Calculated properties

SiC (P3m1), interstitial C, in the growth that favours it most by r²SCAN with HSE06 band edges -> formation energy (charge +2, Fermi level at VBM) 3.98 eV, formation energy (charge +1, Fermi level at VBM) 4.83 eV, formation energy (charge 0, Fermi level at VBM) 6.41 eV, formation energy (charge -1, Fermi level at VBM) 9.00 eV, formation energy (charge -2, Fermi level at VBM) 12.14 eV
(101) HfTi2Pd4Sb4 surface (No. 121), terminated by a half-occupied layer of Sb over Pd, from the bulk band edges by DFT-HSE06 -> E_vac − E_VBM 4.79 eV
ilmenite-type MgTiO3 by DFT-r2SCAN -> minimum titanium–oxygen bond distance d_min 1.86 angstrom, minimum magnesium–oxygen bond distance d_min 2.05 angstrom
(100) Na2Ga2GeSe6 surface (No. 43), terminated by Se over Ge, from the bulk band edges by r²SCAN+rVV10 -> electron affinity (EA) 4.27 eV
CaCuO2 (No. 123), neutral O vacancy (V_{O}), oxygen-rich environment by DFT-r2SCAN -> E_f 2.64 eV
ordered Ba0.5Sr1.5Pd (No. 12) by r²SCAN+rVV10 -> closest Pd–Pd contact distance 2.90 angstrom, minimum strontium–palladium bond distance d_min 3.08 angstrom, minimum barium–palladium bond distance d_min 3.15 angstrom
langasite-type Ca3Al3NbSi2O14, Mg substitutional on Al (Mg_{Al}) by DFT-HSE06 -> (+3/+1) charge transition level above the VBM 0.41 eV, (+3/+1) charge transition level below the CBM 5.18 eV, (+1/-1) charge transition level above the VBM 0.80 eV, (+1/-1) charge transition level below the CBM 4.79 eV
β-InSe, N substitutional on Se (N_{Se}) by r²SCAN+rVV10 with HSE06 band edges -> PL band width W(300 K) for electron capture by the 0 state 0.26 eV
(110) Cs2KCoF6 surface (No. 71), terminated by KCoF4 over F, from the bulk band edges by r²SCAN+U -> E_vac − E_VBM 7.13 eV
As2Se3 (Pnma), Se vacancy, site 4c at 0.21 0.25 0.31 by DD-RSH-CAM (remark: further charges may be stable; The perfect crystal gains by a distortion that a defect or a carrier set off in another calculation, so it is probably unstable at 0 K, and these numbers are for the undistorted form; From another starting structure this defect rearranged the whole cell, so a lower form exists, its energies are upper limits, and its levels may be wrong) -> (+2/0) charge transition level above the VBM 0.94 eV, (+2/0) charge transition level below the CBM 0.27 eV
La3YO6 (No. 148), O vacancy (V_{O}), Wyckoff position 18f (0.03, 0.21, 0.41), at the chemical potential limit most favorable to the defect by r²SCAN with HSE06 band edges (remark: further charges may be stable) -> formation energy (charge +2, Fermi level at VBM) -6.56 eV, formation energy (charge +1, Fermi level at VBM) -3.62 eV, formation energy (charge 0, Fermi level at VBM) 0.55 eV
(001) Mg2Te3O8 surface (No. 15), terminated by O over Te by DFT-r2SCAN -> out-of-plane displacement of outer oxygen atoms (positive away from the slab centre) -0.02 angstrom